Simulation summary

According to DFT (r2SCAN), ZnRh₂LiCs₂As₂Se₂ [P4̄m2] has a modulus of rigidity of 27 GPa and a modulus of elasticity of 66 GPa.
According to r2SCAN+U, barium nickel oxide (Ba₄NiO₅) [P4/nmm] has a maximum local magnetic moment of 1.62 μB, a magnetisation μ0M of 0.00 T and an energy change from FM to the most stable non-FM ordering of -16 meV per magnetic atom.
According to DFT (r2SCAN), strontium hafnium oxide (Sr₂Hf₇O₁₆) [R3̄] has a volumetric mass density of 8.92 g/cc, a signed distance to the hull of all other phases (positive above) of 4 meV atom⁻¹ and an E_coh per atom of 7.48 eV atom⁻¹.
According to at 0 K, the Pockels tensor, titanium pyrophosphate [P2₁/c] has a largest component of the clamped Pockels tensor of 0.00 pm/V, a maximum clamped electro-optic figure of merit n³r/ε (ε along the field) of 0.00 pm/V and a maximum clamped electro-optic figure of merit n³r of 0.00 pm/V.
According to DFT (r2SCAN), Ga₂La₂PbSrO₈ [P2₁] has a volume of 15.1 Å^3/atom.
At the r2SCAN, for the best-conducting or the mean polarisation level, intermetallic Rb₄K₄Pt [I4/m] shows a photon energy at which the interband ε2 reaches 1 for the best-conducting or the mean polarization of 1.75 eV and an energy ħω_pl of the lowest plasma resonance (highest-conductivity or mean polarisation) of 2.21 eV.
At the DFT (r2SCAN) level, magnesium vanadium boride (MgV₂B₆) [P6/mmm] shows a magnetic moment per atom of 0.00 μ_B/atom.
At the DFT (r2SCAN) level, Mg₅SiO₄ [R3̄m] shows a bulk elastic modulus of 134 GPa.
At the r2SCAN+rVV10 level, LuSi₃O [P3̄m1] (temperature: 300) shows a lattice thermal conductivity along the most conductive direction at 300 K (BTE, r2SCAN) of 22.19 W m-1 K-1, a κL (avg., isotopically pure, 300 K, r2SCAN-BTE) of 17.49 W m-1 K-1, a Γ_4ph/Γ_total of heat-carrying phonons at 300 K (r2SCAN, BTE) of 4.2 %, a MFP below which phonons contribute 50% of κ_lat at 300 K (r²SCAN, BTE) of 36.3 nm, a κph,a (300 K, r2SCAN BTE) of 22.19 W m-1 K-1 and a lattice contribution to the thermal conductivity along b at 300 K (Boltzmann transport, r2SCAN meta-GGA) of 22.19 W m-1 K-1.
According to a switching path (energies and Berry phases in r2SCAN), tetragonal perovskite TiSnO3 [P4mm] has an intrinsic coercive field of 15.5 MV/cm.
According to r2SCAN, Reuss's bound at 300 K, calcium ruthenium oxide (CaRu₂O₆) [P3̄1m] has a r2SCAN Reuss-averaged bulk modulus at 300 K of 93.8 GPa.
At the r2SCAN+D4 level, hydrogen bromide(210) [Pnma] shows a surface formation energy of 0.10 J m⁻².